DFT results

compound  space group  method  result
TiP$_2$  I4/mcm  r2SCAN  (ρλ)_max (worst transport axis) 39.9 ×10⁻¹⁶ Ω m²
Ra$_2$UO$_{10}$P$_2$  C2/m  r2SCAN  d$_{NN}$(P–O) 1.51 angstrom; d$_{NN}$(U–O) 1.79 angstrom; d$_{NN}$(Ra–O) 2.73 angstrom
Sn$_4$Ca$_2$Sr  C2/c  r2SCAN  V$_{zz}$(Sr) 4.45 ×10²¹ V/m²; EFG asymmetry parameter η at the Sr site 0.28; abs(C$_Q$) for Sr 32.8 MHz; highest Sr NQR frequency 5.43 MHz; V$_{zz}$(Ca) -0.56 ×10²¹ V/m²; EFG asymmetry parameter η at the Ca site 0.24
Hf$_4$C$_2$Se  R$\bar{3}$m  r2SCAN  occupation n_5d per Hf atom 2.9; occupied Hf 5d band center relative to the Fermi level -3.22 eV; occupation n_2p per C atom 3.4; occupied C 2p band center relative to the Fermi level -3.85 eV; occupation n_4p per Se atom 4.6; occupied Se 4p band center relative to the Fermi level -5.04 eV